DFT results

Calculations on intermetallic Hf3Sn (No. 221) with MVS yield a density of states within about 0.2 eV of the Fermi energy of 0.715 states/eV per atom and an average Fermi velocity of 3.053 10⁵ m/s. With r²SCAN, we obtain for Cu3SbSe4 (I-42m) (-0.75% biaxial strain in the (110) plane) a density of states within about 0.2 eV of the Fermi energy of 0.251 states/eV per atom, an E(ε) − E(0) of 0.885 meV atom⁻¹ and a mean in-plane stress (negative in compression) of -0.760 GPa. With N12, we obtain for intermetallic MnNi6Hg (No. 123) a density of states within about 0.2 eV of the Fermi energy of 1.202 states/eV per atom, a spin polarisation in the vicinity of the Fermi level of -26.44 %, a maximum spin magnetic moment on a single atom of 3.051 μ_B, a magneto-crystalline anisotropy energy per atom (positive values indicate an easy axis) of 0.000 meV atom⁻¹, a magnetocrystalline anisotropy energy density (positive for an easy axis) of -0.002 MJ/m³ and a μ_orb of the most magnetic element of 0.023 μ_B. Calculations on AlFeNi2C (aluminum iron nickel carbide) (No. 123) with MS1 yield a density of states within about 0.2 eV of the Fermi energy of 0.375 states/eV per atom, a spin polarisation in the vicinity of the Fermi level of 17.24 % and a maximum spin magnetic moment on a single atom of 1.906 μ_B. With LDA, we obtain for Fe4CoPd2Ni (I4/mmm) (+2.4% biaxial strain in the (001) plane, other dimensions held) a density of states within about 0.2 eV of the Fermi energy of 0.837 states/eV per atom, a spin polarisation in the vicinity of the Fermi level of -53.94 %, a maximum spin magnetic moment on a single atom of 2.732 μ_B, a magneto-crystalline anisotropy energy per atom (positive values indicate an easy axis) of 0.001 meV atom⁻¹, a magnetocrystalline anisotropy energy density (positive for an easy axis) of 0.008 MJ/m³ and a μ_orb of the most magnetic element of 0.068 μ_B. Calculations on ordered ScP0.5Sb0.5 (No. 194) (at the lattice parameters of Sc2PBi) with HISS+SOC yield a density of states within about 0.2 eV of the Fermi energy of 0.134 states/eV per atom. Calculations on AlB2-type ZrB2 (P6/mmm) (-1% uniaxial strain along [0001]) with r²SCAN yield a density of states within about 0.2 eV of the Fermi energy of 0.107 states/eV per atom, an E(ε) − E(0) of 1.332 meV atom⁻¹ and a tension-positive uniaxial stress of -4.086 GPa. With TPSS, we obtain for intermetallic MgZrZn (No. 129) a density of states within about 0.2 eV of the Fermi energy of 0.565 states/eV per atom. Calculations on intermetallic TaCo2 (No. 227) (P = 6 GPa) with GGA-PBEsol yield a density of states within about 0.2 eV of the Fermi energy of 1.388 states/eV per atom, a spin polarisation in the vicinity of the Fermi level of -13.44 % and a maximum spin magnetic moment on a single atom of 0.274 μ_B. With HSEsol, we obtain for Au (No. 225) (uniaxial ε_[110] = +2.4%, ε⊥ = 0) a density of states within about 0.2 eV of the Fermi energy of 0.235 states/eV per atom and an average Fermi velocity of 16.37 10⁵ m/s. With r²SCAN, we obtain for intermetallic Cu7AgIn (No. 44) a density of states within about 0.2 eV of the Fermi energy of 0.286 states/eV per atom. Calculations on Sn (P63/mmc) with LDA yield a density of states within about 0.2 eV of the Fermi energy of 0.061 states/eV per atom. Calculations on Zr4CrAlN2 (zirconium chromium aluminum nitride) (No. 187) with r²SCAN-L (remark: doubtful) yield a density of states within about 0.2 eV of the Fermi energy of 1.179 states/eV per atom. With r²SCAN, we obtain for intermetallic LaY2Co4Ga2 (No. 12) a density of states within about 0.2 eV of the Fermi energy of 0.664 states/eV per atom, a spin polarisation in the vicinity of the Fermi level of -21.78 % and a maximum spin magnetic moment on a single atom of 1.512 μ_B. Calculations on ordered LaRuSn0.5Si0.5 (No. 99) with optB88-vdW yield a density of states within about 0.2 eV of the Fermi energy of 0.844 states/eV per atom. Calculations on intermetallic Ta2NbMo6 (No. 12) with GGA-PBEsol yield a density of states within about 0.2 eV of the Fermi energy of 0.488 states/eV per atom. With MS1, we obtain for intermetallic TiPd2Ag4 (No. 12) (P = 20 GPa) a density of states within about 0.2 eV of the Fermi energy of 0.417 states/eV per atom. With r²SCAN+D3(BJ), we obtain for CuO2F (No. 20) (under biaxial strain of -1% in the (001) plane) a density of states within about 0.2 eV of the Fermi energy of 0.154 states/eV per atom, an E(ε) − E(0) of 1.248 meV atom⁻¹ and a mean in-plane stress (negative in compression) of -1.495 GPa. With r²SCAN, we obtain for Ba2FePbS6 (barium iron lead sulfide) (No. 123) a density of states within about 0.2 eV of the Fermi energy of 0.521 states/eV per atom, a spin polarisation in the vicinity of the Fermi level of -25.42 % and a maximum spin magnetic moment on a single atom of 3.189 μ_B. With LDA, we obtain for Ta2W3Co4 (P-3m1) (remark: doubtful) a density of states within about 0.2 eV of the Fermi energy of 1.210 states/eV per atom, a spin polarisation in the vicinity of the Fermi level of 3.87 % and a maximum spin magnetic moment on a single atom of 1.039 μ_B. With WC, we obtain for rock-salt GaTe (Fm-3m) a density of states within about 0.2 eV of the Fermi energy of 0.407 states/eV per atom and an average Fermi velocity of 11.26 10⁵ m/s. Calculations on SnTe2 (tin telluride) (No. 186) (-3% equibiaxial strain in (0001), other strain components zero) with SCAN (remark: doubtful) yield a density of states within about 0.2 eV of the Fermi energy of 0.422 states/eV per atom. With r²SCAN, we obtain for ZrW2NbC4 (zirconium tungsten niobium carbide) (No. 12) a density of states within about 0.2 eV of the Fermi energy of 0.246 states/eV per atom. Calculations on Ti2Ru5 (R-3m) with r²SCAN+SOC yield a density of states within about 0.2 eV of the Fermi energy of 1.020 states/eV per atom. With GGA-PBEsol, we obtain for Sc2ZrNiCu2Al3 (Amm2) (+0.75% biaxial strain in the (100) plane) a density of states within about 0.2 eV of the Fermi energy of 0.543 states/eV per atom, an E(ε) − E(0) of 0.126 meV atom⁻¹ and a mean in-plane stress (negative in compression) of 0.522 GPa. With AM05, we obtain for intermetallic Mn2Pd3Ni (No. 12) a density of states within about 0.2 eV of the Fermi energy of 0.723 states/eV per atom, a spin polarisation in the vicinity of the Fermi level of -21.39 % and a maximum spin magnetic moment on a single atom of 3.708 μ_B. Calculations on intermetallic NiAg5In4 (No. 12) (under biaxial strain of +2.4% in the (001) plane) with HSEsol yield a density of states within about 0.2 eV of the Fermi energy of 0.359 states/eV per atom and a mean in-plane stress (negative in compression) of 2.209 GPa. Calculations on intermetallic Sc4FePt (No. 123) with TM yield a density of states within about 0.2 eV of the Fermi energy of 0.809 states/eV per atom. Calculations on intermetallic Ca2Cd4Zn3Ga (No. 115) with LDA (remark: doubtful) yield a density of states within about 0.2 eV of the Fermi energy of 0.414 states/eV per atom. With GGA-PBEsol, we obtain for intermetallic CaMgTl2Al (No. 119) a density of states within about 0.2 eV of the Fermi energy of 0.267 states/eV per atom. With r²SCAN, we obtain for CmPt2 (No. 227) (P = 12 GPa) a density of states within about 0.2 eV of the Fermi energy of 0.364 states/eV per atom, a spin polarisation in the vicinity of the Fermi level of 18.66 % and a maximum spin magnetic moment on a single atom of 6.835 μ_B. With BEEF-vdW, we obtain for Y4Sb3Te (No. 25) a density of states within about 0.2 eV of the Fermi energy of 0.367 states/eV per atom.